AlGa₃As₂P₂ (010) (No. 8), 3.9 Å thick film; r2SCAN+D3(BJ)-ATM; surface energy γ: 0.77 J/m2
kappa-phase W₄Hf₉S; r2SCAN meta-GGA; DOS near E_F (about ±0.4 eV): 0.710 states/eV per atom
magnesium oxide (001), 4.2 Å thick film; HSE06 hybrid DFT; calculated energy gap: 4.68 eV [lab value: bulk MgO (magnesia, Fm-3m): band gap 7.8 eV]
HfGa2-type Al₂Ti (001), 12.0 Å thick film; EAM (force field); surface energy γ: 1.09 J/m2
sodium bismuth fluoride (112̄0) (No. 166), 8.0 Å thick film; r2SCAN meta-GGA; surface energy γ: 0.30 J/m2
lithium orthozirconate (No. 63); HSE06@PBE; calculated largest energy gap near the Fermi level: 6.108 eV; calculated highest occupied to lowest unoccupied eigenvalue gap: 6.108 eV
PbF2 (P41212), (001) surface, 10.0 Å film; optB86b-vdW (remark: doubtful: it includes the strain energy of another functional's geometry); surface energy γ: 0.46 J/m2
2H-silicon carbide (101̄0) (No. 186), 8.0-Å-thick slab passivated with hydrogen; PBE+D3; conduction band minimum below the vacuum level: 1.87 eV
NiTi₂HfSi₄ (No. 6), manganese replacing titanium (Mn_Ti) (8-fold site), 12.5% Mn substitution; DFT (PBEsol); DOS near E_F (about ±0.4 eV): 0.566 states/eV per atom; spin polarisation near the Fermi level: -0.06 %; net spin magnetization integrated over the cell: 1.735 μB; largest on-site spin moment: 2.067 μB
MnKS₂ (No. 15); DFT (PBE); largest on-site spin moment: 1.692 μB
SnGe2SeTe2 (P3m1), (11-20) surface, 4.2 Å film; rSCAN (remark: doubtful: it includes the strain energy of another functional's geometry); surface energy γ: 0.19 J/m2
TiBi₂MgO₆ (No. 146), neutral titanium-on-bismuth antisite (Ti_Bi) (site 2 of 2), 30-atom simulation cell; DFT-LDA; net spin magnetization integrated over the cell: 0.998 μB; largest on-site spin moment: 0.331 μB
TeSe₃ (No. 229); PET-OMAD-S (machine-learned potential); shear modulus (VRH average): 20.08 GPa; polycrystalline Young's modulus (Hill): 55.21 GPa
AlGaIn₂O₆ (No. 187), neutral gallium-on-indium antisite (Ga_In), 30-atom supercell, referenced to the pure elements; PBE+D3(BJ) (remark: doubtful: it includes the strain energy of another functional's geometry); formation energy E_f: -0.35 eV
SnGe₄Se₂Te₃ (No. 8); PET-MAD-S 1.6 (machine-learned potential); shear modulus (VRH average): 20.07 GPa; polycrystalline Young's modulus (Hill): 48.71 GPa; ν_VRH: 0.214; longitudinal sound speed in the polycrystalline material: 3.093 km/s; S-wave velocity of the polycrystalline material: 1.866 km/s; elastic-constant Debye temperature T_D: 203.8 K
ordered BiBr₀.₅I₂.₅ (No. 8), freestanding sheet, thickness of 4 layers; HSE06 hybrid DFT; calculated smallest valence-to-conduction band gap at the same k-point: 2.846 eV
pyrite palladium diselenide (010), 9.5 Å thick film; CHGNet 0.3.0 (machine-learned potential); surface energy γ: 0.05 J/m2
Al₂CuIr (No. 186); revPBE (remark: doubtful: it includes the strain energy of another functional's geometry); ΔH_f: -0.51 eV/atom
MoSnSe₄ (No. 187), phosphorus replacing selenium (P_Se) (next to 3 Mo), on 1 of 16 sublattice sites; rev-vdW-DF2; a-axis lattice constant: 3.543 Å; c lattice constant: 12.36 Å; mean distance between the dopant and its 3 nearest neighbours: 2.465 Å; lattice volume change on a per-atom basis: -2.203 %
ordered InSe₀.₇₅S₀.₂₅ (No. 8); PBE+D3(BJ); hole effective mass (harmonic mean over directions): 0.131 m0
HInO2 (Pmn21), (100) surface, 8.2 Å film; DFT (PBEsol); film thickness measured between the outermost atomic centers: 6.828 Å; minimum nearest-neighbour distance: 1.067 Å
Ga₂InScSe₆ (No. 164), neutral gallium-on-scandium antisite (Ga_Sc), 40-atom simulation cell; DFT (PBE); average displacement of first-nearest-neighbor atoms away from the defect site: 0.140 Å; max. displacement of host atoms: 0.906 Å
Ti3VSi8 (C222); DFT (PBEsol); DOS near E_F (about ±0.4 eV): 0.314 states/eV per atom
Ti₂BaAs₂O (No. 123), manganese replacing titanium (Mn_Ti), on 1 of 8 sublattice sites; DFT (PBE) (remark: doubtful: it includes the strain energy of another functional's geometry); energy of substitution: 1.96 eV